First-principles data

the aqueous cleavage of the Ti-N bond of Ti(OH)3-NHTi(OH)3 (a cluster model of the oxidised surface of a nitride of Ti) by HF (3 further explicit waters, etchant at 1 mol/L, a path on which the metal first binds the new group) was studied in ωB97M-V/SMD//B3LYP-D4 (remark: this method missed its lab check; the change with temperature is unreliable; rough, as its top isn't a saddle; the metal has fewer neighbors than in many solids, so may react far more easily than its film; the metal may hold too few waters; ωB97M-V's barriers on metals are below measured ones; forms with a further bridge, which can be much lower, were left out), where its effective activation Gibbs energy at 80 °C (maximum rise above the lowest preceding minimum, reactants included) equals 25.5 kJ/mol and its log10 of the per-bond transition state theory rate in s⁻¹ at 80 °C in 1 M etchant equals 9.1.
the aqueous cleavage of the Si-O bond of Si(CH3)2-O in the ring Si(CH3)2O(SiH2O)3 (a cluster model of a low-k organosilicate) by HF (3 further explicit waters, etchant at 1 mol/L, associative path) was studied in ωB97M-V/SMD//B3LYP-D4 (remark: this method missed its lab check; the change with temperature is unreliable), where its effective activation Gibbs energy at 80 °C (maximum rise above the lowest preceding minimum, reactants included) equals 106.3 kJ/mol and its log10 of the per-bond transition state theory rate in s⁻¹ at 80 °C in 1 M etchant equals -2.9.
the attack of HF on SiF3-OZr(OH)3 (a cluster representing zirconium silicate) that breaks the Si–O bond in water (3 additional explicit water molecules, 1 M etchant, associative mechanism) was studied in ωB97M-V/SMD//B3LYP-D4 (remark: this method missed its lab check; the change with temperature is unreliable; the metal has fewer neighbors than in many solids, so may react far more easily than its film; the metal may hold too few waters; forms with a further bridge, which can be much lower, were left out), where its effective activation Gibbs energy at 80 °C (maximum rise above the lowest preceding minimum, reactants included) equals 46.4 kJ/mol and its log10 of the per-bond transition state theory rate in s⁻¹ at 80 °C in 1 M etchant equals 6.0.
the aqueous cleavage of the Si-N bond of SiF3-NHSiF3 (a cluster model of silicon nitride) by F⁻ (3 further explicit waters, etchant at 1 mol/L, associative path) was studied in ωB97M-V/SMD//B3LYP-D4 (remark: this method missed its lab check; the change with temperature is unreliable; ωB97M-V's Si-N barriers are far below those from measured etch rates), where its effective activation Gibbs energy at 80 °C (maximum rise above the lowest preceding minimum, reactants included) equals 60.1 kJ/mol and its log10 of the per-bond transition state theory rate in s⁻¹ at 80 °C in 1 M etchant equals 4.0.
aqueous Si–Si oxidation with ClO⁻ as the oxidant at the Si(OH)F-Si edge unit of a Si(100) cluster model (ten-atom Si cage, dangling bonds saturated with hydrogen) (with 3 extra water molecules treated explicitly, 1 mol L⁻¹ etchant, oxidation via a multistep mechanism) was studied in ωB97M-V/SMD//B3LYP-D4 (remark: this method missed its lab check; the change with temperature is unreliable; rough, as its top isn't a saddle; only the oxidant's O transfer was searched, and its Cl transfer may be much faster), where its effective activation Gibbs energy at 80 °C (maximum rise above the lowest preceding minimum, reactants included) equals 33.2 kJ/mol and its log10 of the per-bond transition state theory rate in s⁻¹ at 80 °C in 1 M etchant equals 8.0.
the wet-etch step in which aqueous OH⁻ breaks the Ge-Si bond of the SiGe cluster model Ge(OH)F2-SiH3 (3 additional explicit water molecules, 1 M etchant, associative mechanism) was studied in ωB97M-V/SMD//B3LYP-D4 (remark: this method missed its lab check; the change with temperature is unreliable; ωB97M-V's barriers for Ge and SiGe are far above those from measured etch rates), where its effective activation Gibbs energy at 80 °C (maximum rise above the lowest preceding minimum, reactants included) equals 151.4 kJ/mol and its log10 of the per-bond transition state theory rate in s⁻¹ at 80 °C in 1 M etchant equals -9.5.
Within ωB97M-V/SMD//B3LYP-D4, Sn–O bond cleavage in Sn(CH3)(OH)2-OSn(OH)2CH3 (tin-oxo photoresist cluster model) by HCl in aqueous solution (1 M pre-complexed etchant, +3 explicit H2O, new metal-ligand bond forms first) (remark: this method missed its lab check; the change with temperature is unreliable; the vibrations don't confirm a saddle; the metal has fewer neighbors than in many solids, so may react far more easily than its film; the metal may hold too few waters; ωB97M-V's barriers on metals are below measured ones; forms with a further bridge, which can be much lower, were left out) is found to have an effective activation Gibbs energy at 80 °C (maximum rise above the lowest preceding minimum, reactants included) of 17.7 kJ/mol and a log₁₀(k_TST/s⁻¹) per bond (80 °C, [preassociated etchant] = 1 M) of 10.3.
Within ωB97M-V/SMD//B3LYP-D4, the Ti-O hydrolysis step in acidic wet etching of TiO2 (modeled by the Ti(OH)3-OTi(OH)3 cluster) with aqueous H3O⁺ (etchant at 1 mol/L, no additional explicit waters, hydrolysis path) (remark: this method missed its lab check; the change with temperature is unreliable; the metal has fewer neighbors than in many solids, so may react far more easily than its film; the metal may hold too few waters; with so few waters the barrier may be far off; ωB97M-V's barriers on metals are below measured ones; forms with a further bridge, which can be much lower, were left out) is found to have an effective activation Gibbs energy at 80 °C (maximum rise above the lowest preceding minimum, reactants included) of 52.4 kJ/mol, a log10 of the per-bond transition state theory rate in s⁻¹ at 80 °C in 1 M etchant of 5.1, an effective activation Gibbs energy at 160 °C (maximum rise above the lowest preceding minimum, reactants included) of 52.6 kJ/mol and a log10 of the per-bond transition state theory rate in s⁻¹ at 160 °C in 1 M etchant of 6.6.
the aqueous oxidation of the Si-Si bond of SiH3-SiH3 (a cluster model of silicon) by H2O2 with HCl (3 more explicit waters, c(etchant) = 1 mol/L, etchant preassembled, oxidation in multiple steps) was studied in ωB97M-V/SMD//B3LYP-D4 (remark: this method missed its lab check; the change with temperature is unreliable; the vibrations don't confirm a saddle), where its effective activation Gibbs energy at 80 °C (maximum rise above the lowest preceding minimum, reactants included) equals 143.0 kJ/mol and its log₁₀(k_TST/s⁻¹) per bond (80 °C, [preassociated etchant] = 1 M) equals -8.3.
Within ωB97M-V/SMD//B3LYP-D4, the oxidation of the Ge–Si bond in Ge(SiH3)3-SiH3 (a cluster model of SiGe) by aqueous H2O2 in the presence of HCl (microsolvated by 3 additional waters, 1 M etchant with its components preassociated, oxidation in a single step) (remark: this method missed its lab check; the change with temperature is unreliable; ωB97M-V's barriers for Ge and SiGe are far above those from measured etch rates) is found to have an effective activation Gibbs energy at 80 °C (maximum rise above the lowest preceding minimum, reactants included) of 147.2 kJ/mol and a log₁₀(k_TST/s⁻¹) per bond (80 °C, [preassociated etchant] = 1 M) of -8.9.
F⁻-mediated Si–Si scission of Si(OH)3-Si(SiH3)(GeH3)2 (a cluster representing SiGe) in aqueous medium (3 additional explicit water molecules, 1 M etchant, associative mechanism) was studied in ωB97M-V/SMD//B3LYP-D4 (remark: this method missed its lab check; the change with temperature is unreliable), where its effective activation Gibbs energy at 80 °C (maximum rise above the lowest preceding minimum, reactants included) equals 49.0 kJ/mol and its log10 of the per-bond transition state theory rate in s⁻¹ at 80 °C in 1 M etchant equals 5.6.
Within ωB97M-V/SMD//B3LYP-D4, hydrolytic Si-O bond scission of Si(OH)3-OPO(OH)2 (PSG cluster) in water, assisted by NH3 (3 additional explicit water molecules, 1 M etchant, associative mechanism) (remark: this method missed its lab check; the change with temperature is unreliable) is found to have an effective activation Gibbs energy at 80 °C (maximum rise above the lowest preceding minimum, reactants included) of 51.8 kJ/mol and a log10 of the per-bond transition state theory rate in s⁻¹ at 80 °C in 1 M etchant of 5.2.
Within ωB97M-V/SMD//B3LYP-D4, the aqueous cleavage of the Al-P bond of Al(OH)2(H2O)-PH2 (a cluster model of AlP) by H3PO4 (3 further explicit waters, etchant at 1 mol/L, a path on which the metal first binds the new group) (remark: this method missed its lab check; the change with temperature is unreliable; the metal has fewer neighbors than in many solids, so may react far more easily than its film; the metal may hold too few waters; ωB97M-V's barriers on metals are below measured ones) is found to have an effective activation Gibbs energy at 80 °C (maximum rise above the lowest preceding minimum, reactants included) of 31.5 kJ/mol, a log10 of the per-bond transition state theory rate in s⁻¹ at 80 °C in 1 M etchant of 8.2, an effective activation Gibbs energy at 160 °C (maximum rise above the lowest preceding minimum, reactants included) of 34.0 kJ/mol and a log10 of the per-bond transition state theory rate in s⁻¹ at 160 °C in 1 M etchant of 8.8.
the aqueous oxidation of the Si-Si bond of SiH3-SiH3 (a cluster model of silicon) by H2O2 (1 further explicit water, etchant at 1 mol/L, one-step oxidation) was studied in ωB97M-V/SMD//B3LYP-D4 (remark: this method missed its lab check; the change with temperature is unreliable), where its effective activation Gibbs energy at 80 °C (maximum rise above the lowest preceding minimum, reactants included) equals 144.1 kJ/mol and its log10 of the per-bond transition state theory rate in s⁻¹ at 80 °C in 1 M etchant equals -8.4.
Within ωB97M-V/SMD//B3LYP-D4, the aqueous reaction between the OH⁻ anion and Si(SiH3)3-H (a cluster analogue of silicon) that breaks the Si–H bond (no explicit water beyond the model, etchant concentration 1 mol·L⁻¹, associative mechanism) (remark: this method missed its lab check; the change with temperature is unreliable; with so few waters the barrier may be far off) is found to have an effective activation Gibbs energy at 80 °C (maximum rise above the lowest preceding minimum, reactants included) of 46.6 kJ/mol and a log10 of the per-bond transition state theory rate in s⁻¹ at 80 °C in 1 M etchant of 6.0.
the aqueous cleavage of the Nb-N bond of NbO(OH)2-NHNbO(OH)2 (a cluster model of the oxidised surface of a nitride of Nb) by H2O2 (keeping its O-O bond) (3 further explicit waters, etchant at 1 mol/L, a path on which the metal first binds the new group) was studied in ωB97M-V/SMD//B3LYP-D4 (remark: this method missed its lab check; the change with temperature is unreliable; the metal has fewer neighbors than in many solids, so may react far more easily than its film; the metal may hold too few waters; ωB97M-V's barriers on metals are below measured ones; forms with a further bridge, which can be much lower, were left out), where its effective activation Gibbs energy at 80 °C (maximum rise above the lowest preceding minimum, reactants included) equals 7.3 kJ/mol and its log10 of the per-bond transition state theory rate in s⁻¹ at 80 °C in 1 M etchant equals 11.8.